formula & system & functional & remark & result \\
\hline
α-Al$_2$O$_3$ & hydrogen at an interstitial site paired with an oxygen vacancy defect, charge -1, C1 symmetry, atom: the defect's H, with 2 Al as neighbours & DFT-r2SCAN & - & bond angle Al-H-Al 125 degrees \\
copper (110) surface, bare before adsorption, with 11.2 × 10¹⁴ S atoms/cm² adsorbed & reaction H2S(g) → S(surface) + H2(g), A = 0.72 nm² per surface cell & rev-vdW-DF2//r2SCAN+rVV10 & r2SCAN+rVV10 missed its lab check; a rebuilt layer, which a real surface needn't reach & mean reaction energy (from zero up to this coverage) -0.99 eV \\
unsupported (001) nanosheet comprising 6 cationic layers of t-Hf$_{0.5}$Zr$_{0.5}$O$_2$ (P42/nmc) & cations ordered in alternating Hf and Zr planes, 3 H$_2$O added to each face of the 26 Å² surface cell, Miller indices for a 3.6 × 3.6 × 5.2 Å cell & r2SCAN on r2SCAN+rVV10 geometries & not checked against measurements; the film left that phase as it relaxed, and what it became depends on the search; some molecules are loosely bound and turn easily; sensitive to the arrangement of H & magnitude of the difference between its faces' vacuum levels 0.00 eV \\
zinc blende SiC & silicon-site cadmium, q = +1, S = 3/2, without phonon–carrier scattering, n$_{def}$ = 1×10²⁰ cm⁻³ & HSE06 (partly with r2SCAN force constants) + T-matrix and Boltzmann transport & the same calculation in r2SCAN missed its lab check on dopants that give free carriers; the defect's scattering is probably a little low; leaves out scattering by the defect's spin or reorientation; from a small supercell, whose images affect the defect strongly & mean phonon-defect scattering rate from the force-constant change alone (2 THz) 0.27 ns⁻¹; mean phonon-defect scattering rate from the force-constant change alone (3 THz) 1.5 ns⁻¹; mean phonon-defect scattering rate from the force-constant change alone (4 THz) 5.7 ns⁻¹; mean phonon-defect scattering rate from the force-constant change alone (6 THz) 85 ns⁻¹; mean phonon-defect scattering rate from the force-constant change alone (8 THz) 140 ns⁻¹; mean phonon-defect scattering rate from the force-constant change alone (12 THz) 80 ns⁻¹ \\